Relaxed structures from a DFT study of Zn on Al's site near the interface of amorphous Al2O3 on amorphous InGa3Zn2O8

They can include metastable forms and reference structures, such as a clean host or a free molecule. Learned potentials proposed many of the starting structures, and made any amorphous part.

A periodic cell (Al103Ga60In20O316Zn41, charge -1), relaxed in HSE06:
540
Lattice="11 11 0 -11 11 0 0 0 25.3497" pbc="T T T"
Ga -2.629 3.944 0.227
O -3.165 9.353 0.223
O 7.918 9.357 0.214
O 0.245 9.953 0.236
Ga -2.576 14.998 0.205
In 2.495 14.877 0.291
O 0.323 20.936 0.32
In 2.542 3.922 0.406
O -5.388 7.164 0.703
Zn -3.545 11.283 0.713
Zn 7.544 11.281 0.7
Zn -7.424 11.721 0.696
Zn 3.602 11.731 0.659
O 5.953 7.138 0.896
Ga -1.434 9.112 0.918
Ga -5.422 16.24 0.948
Ga 5.53 16.207 0.945
Ga -1.382 20.109 0.948
Ga 3.247 7.336 1.018
Ga 3.461 18.296 0.975
O -2.084 5.517 1.144
O 3.712 5.527 1.059
O 3.677 16.427 1.107
O -2.009 16.527 1.149
In -0.073 6.203 1.212
O 1.418 7.752 1.175
O -5.254 14.162 1.193
O 5.81 14.171 1.192
O 1.561 18.759 1.219
In 0.023 17.237 1.302
Zn -0.076 13.97 1.526
O -2.011 2.888 1.612
O 2.956 13.344 1.649
O -2.032 13.879 1.563
Zn -0.061 2.91 1.674
O 3.257 10.169 1.72
O 0.314 12.054 1.659
O -8.048 13.345 1.696
O 0.344 1.029 1.758
Zn 1.393 9.92 1.838
O -7.701 10.173 1.783
Zn -9.532 9.699 1.928
O -2.049 10.569 2.129
O 8.984 10.55 2.162
O 6.295 11.349 2.194
O -4.75 11.361 2.235
O -1.142 7.827 2.327
O 0.721 4.532 2.35
O 0.67 15.508 2.396
O -1.112 18.829 2.369
Ga -4.965 13.119 2.633
Ga 6.052 13.091 2.615
O -7.056 7.822 2.739
O 3.932 7.847 2.675
O -5.017 5.507 2.781
Zn -2.695 6.441 2.784
O -5.027 16.443 2.806
Zn -2.66 17.428 2.787
Ga 5.64 7.269 3.117
O -3.766 8.017 3.108
Ga 10.292 11.406 3.142
Ga -0.741 11.466 3.071
Zn -2.332 3.692 3.287
Ga -5.39 7.284 3.312
O 7.287 7.98 3.279
Zn -2.279 14.663 3.271
Ga 3.828 9.923 3.428
Ga 2.812 13.07 3.432
Ga -7.132 9.928 3.485
In -3.716 10.018 3.492
In 7.288 10.003 3.49
Ga -8.19 13.048 3.478
O 0.344 9.919 3.554
O 0.382 20.872 3.62
O 4.649 13.553 3.846
O 0.988 6.787 3.901
Ga -0.256 8.134 3.932
O -3.716 13.465 3.936
O 7.273 13.456 3.947
O -6.358 13.553 3.881
Zn 4.757 15.588 3.9
O 0.95 17.76 3.909
Zn -6.235 15.592 3.96
Ga -0.283 19.116 3.998
Ga 1.243 4.871 4.085
O 2.831 11.402 4.096
Ga 1.245 15.845 4.099
O -8.125 11.394 4.178
O -1.005 1.85 4.294
O -2.317 5.258 4.313
Zn 2.87 7.155 4.293
O -1.018 12.873 4.262
O -2.289 16.226 4.312
Zn 2.812 18.158 4.269
O -5.575 9.775 4.426
O 5.394 9.824 4.369
O 1.724 2.979 4.582
O 1.757 13.981 4.585
O 3.078 5.206 4.678
O 3.096 16.231 4.67
O 5.033 7.229 5.026
O -8.039 8.935 5.01
O 2.934 8.97 4.965
O -2.399 10.694 4.971
O 8.614 10.688 4.969
O -5.866 7.221 5.144
Zn -9.392 10.357 5.141
Zn 1.571 10.382 5.088
Ga -2.711 12.534 5.213
Ga 8.302 12.531 5.219
O -0.949 8.062 5.611
Ga -5.548 13.463 5.588
Ga 5.473 13.469 5.553
O 5.893 15.274 5.619
O -5.107 15.262 5.66
O -0.944 19.049 5.677
O 0.507 4.729 5.823
O 0.523 15.717 5.844
Zn -0.293 2.927 5.858
Ga 4.603 8.87 5.899
Zn -0.31 13.932 5.865
Ga -6.393 8.846 5.973
O -4.373 12.176 6.129
O 6.639 12.182 6.127
In -3.206 4.989 6.212
In -3.195 15.976 6.203
Zn 4.814 5.943 6.394
Zn 4.789 16.87 6.417
O -2.251 2.877 6.5
In 2.433 3.894 6.515
O -2.244 13.851 6.506
In 2.433 14.874 6.524
Zn -0.27 6.37 6.571
Zn -0.256 17.349 6.618
In -1.89 9.585 6.706
In 9.113 9.593 6.719
O 0.585 10.312 6.694
O 4.042 13.456 6.733
O 0.599 21.318 6.731
O -6.985 13.444 6.754
O -6.473 10.438 7.001
O 4.534 10.446 6.956
O -3.91 9.182 7.242
O 7.097 9.193 7.229
Ga -4.702 10.823 7.376
Ga 6.295 10.826 7.367
O 0.954 2.503 7.456
O -1.832 5.761 7.465
O 1.321 7.071 7.479
O 0.948 13.487 7.452
O -1.821 16.721 7.472
O 1.31 18.083 7.518
O -4.688 17.051 7.628
O 3.65 5.111 7.717
O -4.705 6.015 7.66
O 4.228 8.049 7.724
O 3.614 16.099 7.743
O -6.784 8.042 7.778
Ga 0.855 8.765 7.769
Zn -9.497 11.636 7.786
Zn 1.494 11.621 7.755
Ga 0.852 19.777 7.815
O -2.141 11.262 8.1
O 8.87 11.281 8.088
Ga 4.436 12.927 8.441
O -0.887 8.851 8.469
Ga -6.567 12.923 8.46
In -2.966 13.217 8.494
In 8.036 13.223 8.478
O -0.892 19.891 8.511
Ga 3.863 9.778 8.62
Zn 2.881 6.72 8.688
Ga -7.141 9.776 8.672
O -4.887 12.161 8.707
O 6.117 12.17 8.696
Zn 2.86 17.701 8.723
In -4.83 7.825 8.784
In 6.181 7.838 8.764
O 2.05 9.507 8.903
O -7.855 11.736 8.904
O 3.147 11.729 8.855
Ga -5.58 15.847 8.896
Ga 5.438 15.837 8.95
O -8.953 9.51 8.955
O -3.901 15.002 9.002
O -3.884 3.995 9.064
Ga 0.364 2.756 9.23
Zn -2.224 5.136 9.229
Ga 0.36 13.745 9.224
Zn -2.239 16.136 9.242
O -1.361 3.225 9.526
O -1.36 14.223 9.544
O -5.533 9.689 9.644
O 5.471 9.705 9.6
O 4.478 14.301 9.648
O 0.264 0.886 9.708
O 0.257 11.876 9.704
O -6.521 14.309 9.651
O 1.612 3.964 9.846
Ga 9.606 10.941 9.788
Ga -1.409 10.953 9.807
O 4.847 6.309 9.939
Ga -1.506 7.919 9.919
O 1.598 14.956 9.853
Ga -1.506 18.923 9.947
O -6.14 6.298 9.979
O -3.224 7.318 9.979
O -3.222 18.316 9.967
Zn 1.94 11.034 10.341
O -0.937 6.245 10.361
Zn -9.064 11.056 10.392
O -0.94 17.242 10.367
O 2.115 6.926 10.632
Zn -4.711 11.238 10.57
Zn 6.29 11.244 10.554
O -2.789 12.02 10.571
O 8.22 12.009 10.565
O 2.107 17.894 10.659
Ga 3.081 3.35 10.838
Ga 3.075 14.347 10.833
O -1.213 9.478 10.995
O -1.214 20.491 11.011
In 0.74 5.427 11.17
In 0.709 16.387 11.207
O 2.999 9.792 11.326
O -8.035 9.797 11.381
O 2.455 12.732 11.489
O -8.557 12.764 11.551
In -1.864 2.59 11.671
Ga 4.434 6.367 11.745
In -1.831 13.589 11.699
Zn -3.167 17.309 11.749
Zn -3.163 6.318 11.753
Ga 4.433 17.359 11.782
Ga 2.205 8.29 11.907
Ga 2.195 19.264 11.921
O -0.036 3.559 11.989
O 3.565 4.668 12.045
O -5.679 11.989 12.084
O 5.333 12.022 12.064
O 0.007 14.512 12.069
O -2.809 15.44 12.114
O 3.571 15.651 12.052
O -2.799 4.456 12.158
O -4.924 6.903 12.431
O 6.069 6.931 12.384
Zn 3.683 11.157 12.514
Zn -7.303 11.111 12.583
O -0.684 1.108 12.847
O -0.701 12.035 12.811
Ga 1.072 12.524 12.767
Ga 1.105 1.539 12.856
Ga -1.142 9.107 12.858
Ga -1.148 20.106 12.866
O 3.494 7.453 12.976
O -2.5 7.847 12.976
O 0.634 8.319 12.996
O 3.499 18.458 13.002
O -2.505 18.851 12.953
O 0.62 19.323 12.997
O 0.637 5.643 13.287
O 0.62 16.642 13.287
Ga -4.799 12.828 13.422
Ga 6.198 12.851 13.417
Ga 6.74 8.244 13.539
O 1.973 11.034 13.481
Ga -4.261 8.23 13.568
O -9.008 11.072 13.565
O -2.962 13.065 13.606
O 8.041 13.112 13.619
Al 0.071 4.054 13.705
O -4.989 14.64 13.657
O 5.996 14.659 13.699
Al -3.174 4.084 13.844
O -4.434 10.019 13.823
O 6.581 10.041 13.782
Zn -6.854 15.13 13.774
Al -3.161 15.082 13.81
Zn 4.119 15.132 13.792
Al 0.176 15.037 13.861
O 1.419 13.76 14.014
O 1.307 2.861 14.082
Al 0.728 7.053 14.28
Al 0.685 18.055 14.276
O 9.724 10.034 14.447
O -1.275 10.019 14.453
O -1.443 4.036 14.605
Ga -1.542 11.944 14.586
Ga 9.464 11.947 14.595
O -1.469 14.951 14.552
O -3.495 16.63 14.718
O -3.491 5.598 14.809
Al 3.772 7.483 14.811
Al -7.266 7.492 14.859
O 4.236 5.692 15.021
O 4.205 16.7 15.041
O -5.208 7.603 15.127
O 5.772 7.614 15.074
O -7.589 9.303 15.108
O 3.4 9.285 15.073
Al 2.044 10.463 15.116
O -5.471 12.343 15.13
O 5.542 12.355 15.123
Al -8.959 10.461 15.197
O 2.122 6.779 15.264
O -0.639 7.279 15.331
Al 6.51 10.838 15.321
O 2.08 17.796 15.258
O -0.676 18.297 15.326
Al -4.511 10.829 15.357
O 3.332 3.423 15.511
O 3.324 14.43 15.534
Al -5.115 5.79 15.645
Al -5.083 16.776 15.6
Al -2.2 6.49 15.729
Al -2.245 17.513 15.713
Al 1.532 13.492 15.8
O 0.824 15.285 15.754
Al 2.505 16.119 15.849
O -0.433 1.912 15.896
Al 1.489 2.52 15.858
Al 2.592 5.123 15.89
O -2.917 11.377 15.933
O 8.093 11.385 15.918
O -0.403 12.895 15.869
Al -1.002 8.992 15.953
O 0.732 9.645 16.023
O 2.368 11.932 16.021
Al -1.039 20.002 15.971
O 0.7 20.636 16.046
O 0.897 4.285 16.113
O -2.686 8.211 16.099
O -8.682 11.962 16.062
O -2.73 19.241 16.065
Al -6.166 13.687 16.176
Al 4.84 13.7 16.171
Al -1.115 3.575 16.399
Al -1.102 14.591 16.367
O -5.092 15.098 16.434
O 5.78 9.803 16.515
O 5.863 15.131 16.497
O -5.236 9.78 16.555
Al 6.614 8.203 16.74
Al 4.117 9.353 16.704
Al -4.345 8.209 16.755
Al -6.905 9.328 16.773
O -1.965 16.171 16.825
O -1.941 5.189 16.93
O -2.834 2.879 16.951
O -6.983 7.608 16.985
O 4.125 7.649 17.01
O -2.776 13.868 17.031
O -4.245 17.375 17.131
O -4.25 6.371 17.191
Al -3.605 4.428 17.362
Al -3.584 15.419 17.351
Al -2.932 12.206 17.505
Al 8.061 12.22 17.484
O 2.727 5.314 17.63
O -8.108 10.156 17.629
O 2.989 10.19 17.641
O 2.503 16.302 17.591
Al 1.237 9.622 17.749
O -6.612 12.916 17.66
O 4.44 12.933 17.663
O 1.702 13.541 17.741
O 1.633 2.535 17.812
Al 1.132 20.59 17.794
Al -8.258 11.998 17.924
Al 2.817 12.019 17.894
O -0.709 9.126 18.084
O -0.422 14.505 18.136
Al 2.865 17.949 18.145
O -0.76 20.161 18.092
O -0.601 3.474 18.216
Al 1.271 4.349 18.238
Al 2.972 6.987 18.161
O 1.505 7.964 18.225
O 6.646 11.601 18.345
O 1.378 18.895 18.255
O -4.358 11.606 18.361
O -4.05 8.521 18.483
O 6.908 8.508 18.465
O -1.497 11.838 18.477
O 9.442 11.842 18.511
Al 0.084 12.801 18.493
Al 1.327 15.278 18.52
Al 0.014 1.814 18.559
O 0.222 5.747 18.568
O -10.037 11.203 18.597
O 1.021 11.198 18.574
Al -3.635 6.822 18.944
Al -0.138 7.445 18.944
Al -3.665 17.793 18.933
Al -1.423 5.067 18.952
O -1.916 17.883 19.041
O -3.37 4.782 19.082
O -1.892 6.875 19.085
O -3.629 15.786 19.07
Zn -1.515 15.884 19.142
Al -0.195 18.371 19.108
Al -5.794 12.508 19.202
Al 5.257 12.553 19.22
Al -1.411 10.27 19.329
O 0.446 16.653 19.326
Al -4.529 10.019 19.43
Al 6.485 10.043 19.377
Al 9.546 10.262 19.355
O -6.225 9.339 19.567
O 4.845 9.348 19.699
O -7.522 11.891 19.661
O 3.521 11.925 19.659
O 3.632 17.746 19.694
O 3.547 6.823 19.798
O 1.953 4.268 20.042
O -4.908 6.424 20.106
O 6.101 13.901 20.134
O 2.29 15.045 20.05
O 6.06 6.482 20.165
O 8.052 10.029 20.234
O -2.905 10.119 20.212
O 0.632 12.911 20.224
O -5.033 13.866 20.175
O 0.567 1.906 20.261
Al -9.932 11.162 20.483
Al 1.132 11.151 20.46
Al -4.852 15.698 20.508
Al 6.278 15.69 20.537
Al -6.009 7.815 20.558
O -8.84 9.73 20.585
O 2.251 9.742 20.621
O -5.229 11.396 20.625
O 5.821 11.467 20.64
O -1.112 4.721 20.677
O 0.304 7.513 20.663
Al 5.014 7.846 20.696
Al -7.15 10.413 20.67
Al 3.925 10.494 20.692
Al 3 5.505 20.805
O -0.419 10.331 20.751
Al 3.113 16.459 20.771
O 0.148 18.656 20.812
O -0.5 21.392 20.797
O -1.28 15.656 21.012
Al 1.391 3.061 21.226
Al 1.551 13.969 21.254
O 4.424 4.631 21.419
O 4.543 15.607 21.421
Al 0.185 16.786 21.4
Al 0.133 5.849 21.519
Al 1.847 8.143 21.54
O -4.649 8.633 21.454
Al -4.443 12.752 21.484
Al 6.704 12.809 21.485
Al 1.775 19.162 21.546
O 6.323 8.608 21.72
O -7.294 8.233 21.832
O 1.949 17.31 21.752
O 1.876 6.243 21.935
O 3.695 8.132 21.946
Al 7.736 9.537 21.912
Al -3.288 9.557 21.851
O -3.683 4.866 22.038
O -2.757 13.195 21.985
O 8.381 13.331 21.989
O -3.858 15.784 22.064
Al -1.999 4.205 22.154
O 2.909 13.349 22.239
O -8.237 13.463 22.242
Al -2.29 14.931 22.171
O -9.894 11.407 22.275
O 1.136 11.41 22.263
O 0.78 15.047 22.34
O 0.48 3.973 22.396
O -7.015 10.925 22.482
O 4.048 10.856 22.52
Al -0.258 10.185 22.559
Al -0.266 21.183 22.601
O -1.802 9.064 22.683
Al -6.794 14.386 22.664
Al 4.287 14.364 22.651
O -1.767 20.033 22.733
O -1.108 6.055 22.766
O -3.85 11.012 22.865
O 7.237 11.073 22.867
O -5.338 13.397 22.864
O 5.776 13.445 22.855
O 0.912 8.839 23.029
Al -8.433 11.839 23.036
Al 2.62 11.777 23.046
O -0.6 17.082 23.028
O 0.942 19.871 23.088
Al -4.336 5.755 23.43
O -5.897 6.402 23.405
Al -6.725 7.896 23.442
Al -1.673 7.49 23.526
Al -5.576 10.777 23.534
Al 5.519 10.753 23.547
Al -2.55 12.207 23.472
Al 8.548 12.337 23.474
Al -4.318 16.753 23.471
O 5.145 6.438 23.647
Al 4.314 7.935 23.553
Al -1.504 18.456 23.559
O -0.972 11.479 23.816
O 10.055 11.476 23.894
O -1.705 14.874 23.879
Al 0.047 15.415 23.871
O -1.664 3.803 23.96
O -3.345 7.122 23.996
O -3.213 18.056 23.971
Al 0.101 3.982 24.074
O -5.546 9.111 24.104
O 5.506 9.118 24.244
O -6.891 14.481 24.421
O 4.15 14.476 24.403
O 2.975 18.997 24.628
O 2.947 8.071 24.671
O -8.832 11.598 24.698
O 2.141 11.624 24.694
O -4.295 4.586 24.826
Al 1.089 8.445 24.781
Al -5.234 13.564 24.78
Al 5.801 13.575 24.762
O -4.276 15.553 24.842
Al 1.16 19.414 24.816
O -5.829 11.828 24.926
O 5.196 11.85 24.895
O -3.43 12.85 24.85
O 7.613 12.894 24.877
O 0.979 5.173 25.015
O -0.686 7.739 24.976
Al 6.766 8.125 25.048
Al -4.361 8.171 25.038
O 0.525 13.762 24.963
O 0.574 2.619 25.086
Al 0.416 11.889 25.126
O 1.031 16.27 25.067
O -0.624 18.768 25.069
Al 0.46 0.772 25.24
